| Formula | System | Theory | Remark | Result |
|---|---|---|---|---|
| sapphire (aluminium oxide) | Sb dopant on an Al site, charge 0, atom: O with 3 Al at 1.81 to 1.91 Å, 1 Sb at 2.12 Å and 1 O at 2.32 Å, 2.1 Å from the defect | r2SCAN ΔSCF | such values missed their lab check | core-level O 1s binding-energy shift (relative to the perfect crystal) -0.69 eV; initial-state part of the O 1s shift (relative to the perfect crystal) -0.25 eV; final-state (screening) part of the O 1s shift (relative to the perfect crystal) -0.44 eV |
| amorphous indium-zinc oxide (1:1 In:Zn) | O atom (neighbours Zn at 1.95 Å (which has 4 O), Zn at 1.96 Å (5 O), In at 2.14 Å (4 O), In at 2.62 Å (6 O); 2.73 Å from the defect) at interstitial H (charge -1; as H on metal; nearest metals In at 1.8 Å, Zn at 2.3 Å, Zn at 2.6 Å, Zn at 2.7 Å and In at 3.2 Å) | r2SCAN ΔSCF | not checked against measurements; a learned potential made the glass; usually not the lowest form at this charge; without the cell's charged background, about 0.2 eV higher per unit of positive charge | core-level O 1s binding-energy shift (relative to its element's mean in the defect-free film) -0.38 eV |
| bare monoclinic HfO2(001) | O atom (bonded to H and C, and to 2 Hf of the surface; donating an H bond to O) of intact adsorbed MeOH, coverage 0.95 per nm² | r2SCAN ΔSCF on r2SCAN+rVV10 geometries | not checked against measurements; the surface is metastable, as it has a lower form; at best metastable, as a reacted form is lower | core-level O 1s binding-energy shift (relative to O bonded to H and C in gaseous MeOH) 0.29 eV; initial-state part of the O 1s shift (relative to O bonded to H and C in gaseous MeOH) 2.68 eV; final-state (screening) part of the O 1s shift (relative to O bonded to H and C in gaseous MeOH) -2.39 eV |
| low-density amorphous InGaZnO4 (4.75 g/cm³) | O atom (neighbours Ga at 1.91 Å (which has 4 O), In at 2.05 Å (5 O), In at 2.25 Å (5 O), In at 2.65 Å (6 O)), pristine structure from quench run 2 | HSE06 ΔSCF on r2SCAN geometries | not checked against measurements; a learned potential made the glass | core-level O 1s binding-energy shift (relative to its element's mean in the defect-free film) -0.04 eV |